compound, system, method, remark, result
uncovered (110) surface of SnO2 with the rutile structure, "ordered monolayer of the alcohol C8H18O (R-OH → RO* + H*, R = octyl, H* on a surface anion)", rev-vdW-DF2, "not checked against measurements; sensitive to the slab's thickness; a small difference, which magnifies errors", "reaction energy per added molecule (on going from 2.33 to 3.11 per nm², negative if favourable) -1.9 eV"
β-Si3N4(0001) with 6.0 NH2 and 6.0 NH per nm², "reaction N-H* + B(OiPr)3 → N-B(OiPr)2* + iPrOH (first ligand exchange), 1.50 nm² cell", transition-state theory on r2SCAN+rVV10, this method missed its lab check on barriers; a higher saddle may lie on the way, "log10 of the rate constant of crossing the barrier in s⁻¹ (from the adsorbed state, 100 °C) -5.1; log10 of the rate constant of crossing the barrier in s⁻¹ (from the adsorbed state, 200 °C) -1.3; log10 of the rate constant of crossing the barrier in s⁻¹ (from the adsorbed state, 300 °C) 1.1; log10 of the rate constant of crossing the barrier in s⁻¹ (from the adsorbed state, 400 °C) 2.8"
CHNH2(a) → CNH2(a) + H(a) on the Al-terminated (10-11) face of Ni2Al3, -, optB88-vdW//rev-vdW-DF2, the same calculation in rev-vdW-DF2 missed its lab check, activation barrier from the adsorbed reactant 1.52 eV
Si2H6* + Cl* -> SiH3SiH2* + HCl* step on the Si-terminated Mo5Si3(110) slab, -, harmonic transition-state theory on r2SCAN+rVV10//rev-vdW-DF2, "the same calculation in rev-vdW-DF2 missed its lab check on barriers; only an estimate, as no saddle converged; a reactant or product has no intact minimum", "log10 of the backward rate constant in s⁻¹ (300 °C, per site at unit coverages) 7.8"
rhombohedral AlLaO3, "Bi incorporated on the Al sublattice, most favourable atomic arrangement for each defect charge", DD-r2SCAN, "rough, as the host's stress is far from linear; not checked against measurements", pressure coefficient of the transition level's height above the valence band (+2/0) 37 meV/GPa; pressure coefficient of the transition level's depth below the conduction band (+2/0) -45 meV/GPa
the reaction CH4* → CH3* + H* on Al-terminated Al3Ta(110) precovered with 8.6 CH3 per nm², 1.4 nm² cell, harmonic transition-state theory on optB88-vdW//rev-vdW-DF2, "the same calculation in rev-vdW-DF2 missed its lab check on clean surfaces' barriers; the layer has a lower arrangement that the search missed; the layer rearranges into a higher form than its reference, and a lower one may exist", "log10 of the forward rate constant in s⁻¹ (200 °C) -16.7; log10 of the forward rate constant in s⁻¹ (300 °C) -12.2; log10 of the forward rate constant in s⁻¹ (400 °C) -8.9; log10 of the reaction probability per collision from the gas (300 °C, if the layer doesn't block it) -23.2"
RP Sr4Hf3O10, "pseudomorphic (001) layer, equibiaxial strain 0%, crystal symmetry P21/c", HSE06 on r2SCAN+rVV10 geometries, not checked against measurements; the Ruddlesden-Popper cell can't hold tilts that may lower it, calculated band gap 5.83 eV
amorphous In2O3, "In atom (bonded to 6 O; 2.37 Å from the defect) at an O vacancy (charge +2; the missing O was bonded to 4 In; nearest metals In at 2.4 Å, In at 2.4 Å, In at 2.4 Å, In at 2.5 Å and In at 3.1 Å)", LAK on r2SCAN geometries, "such values missed their lab check, which had only other elements; a learned potential made the glass", quadrupole coupling C_Q of ¹¹⁵In -104 MHz
H at an interstitial site in amorphous Ga-Sn-Zn oxide (Ga:Sn:Zn = 1:2:4 at. ratio), site-averaged, DD-PBE0 + transition-state theory with r2SCAN prefactors, a learned potential made the glass; not checked against measurements; a larger cell would probably lower r2SCAN's barrier at some sites, "log10 of the lowest-barrier hop's rate per second (charge -1, from H on metal to a hydroxyl, at 100 °C) 2.1; log10 of the lowest-barrier hop's rate per second (charge -1, from H on metal to a hydroxyl, at 250 °C) 5.3; log10 of the lowest-barrier hop's rate per second (charge -1, from H on metal to a hydroxyl, at 400 °C) 7.2"
α-cristobalite SiO2(101) slab with 4.9 single Si–OH groups per square nanometer of surface, "reaction O-AlMe(OiPr)* + NH3 → O-AlMe(NH2)* + iPrOH (co-reactant's ligand exchange; following O-H* + AlMe2(OiPr) → O-AlMe(OiPr)* + CH4; the grafted Al is bonded to one O and one OH of the surface), 1.63 nm² supercell", r2SCAN+rVV10, -, "highest occupied level of the slab (before the step, relative to vacuum) -6.75 eV; lowest unoccupied level of the slab (before the step, relative to vacuum) -1.47 eV; change in the cell's outward dipole (at the transition state, from the surface before the step) 0.45 e Å"
MgO, "Sc incorporated on the Mg sublattice, charge 0, spin 1/2, about D4h symmetry, nucleus: O with 6 Mg at 2.10 to 2.11 Å, 3.64 Å from the atom with the most spin, mean of 8 alike", PBEsol on HSE06 geometries, not a gapped ground state in this method, isotropic ¹⁷O hyperfine coupling a -17.1 MHz; axial ¹⁷O hyperfine coupling b (A∥ = a + 2b) -0.12 MHz; quadrupole coupling eQVzz/h of ¹⁷O 0.10 MHz; net spin on the atom (in its Voronoi cell) 0.004 electrons
reaction Ir(acac)(CO)2(g) + B2H6(g) → Ir(s) + 3/2 C2H4(g) + 4 CO(g) + 1/2 H2(g) + 2 BH3(g), acac: acetylacetonate, ωB97M(2) with measured sublimation enthalpies, the same calculation in ωB97M-V missed its lab check, reaction enthalpy at 298 K 5.56 eV